Simulation summary

r2SCAN on r2SCAN+rVV10 geometries run on Ru(0001), with a quarter layer of O in hcp hollows (2×2), reacted AlHMe2 (split into CH4Al (on O and Ru) and CH3 (on Ru)), coverage 0.99 per nm² (remark: other products may be lower) finished: post-adsorption work function φ = 4.56 eV
r2SCAN on r2SCAN+rVV10 geometries run on adsorbate-free Mo(110), reacted HCl (split into Cl (on Mo) and H (on Mo)), areal coverage of 0.89 per square nanometer (remark: other products may be lower) finished: post-adsorption work function φ = 4.57 eV
r2SCAN on r2SCAN+rVV10 geometries run on bare TiN(100), intact adsorbed N2H4, coverage 0.86 per nm² finished: post-adsorption work function φ = 1.88 eV
r2SCAN on r2SCAN+rVV10 geometries run on bare RuAl(110) surface, reacted CF (split into C (on Al and Ru) and F (on Al and Ru)), areal coverage of 1.00 per square nanometer (remark: other products may be lower) finished: post-adsorption work function φ = 5.08 eV
r2SCAN on r2SCAN+rVV10 geometries run on adsorbate-free Ir(111), intact adsorbed SiH2I2, areal coverage of 0.98 per square nanometer (remark: at best metastable, as a reacted form is lower) finished: post-adsorption work function φ = 4.14 eV
r2SCAN on r2SCAN+rVV10 geometries run on adsorbate-free Cu(111), reacted SnBr4 (split into Br2Sn (on Cu) and 2 × Br (on Cu)), areal coverage of 1.14 per square nanometer (remark: other products may be lower) finished: post-adsorption work function φ = 4.70 eV
r2SCAN on r2SCAN+rVV10 geometries run on adsorbate-free Rh(111), adsorbed product of the step MoF6 → MoF5* + F*, areal coverage of 1.01 per square nanometer (remark: the product may have lower forms) finished: post-adsorption work function φ = 5.89 eV
r2SCAN on r2SCAN+rVV10 geometries run on clean CoSi2(111) surface with Si–Co–Si trilayer termination, reacted SiH3(NEt2) (split into C4H12NSi (on Co and Si) and H (on Co and Si)), areal coverage of 0.91 per square nanometer (remark: other products may be lower) finished: post-adsorption work function φ = 4.12 eV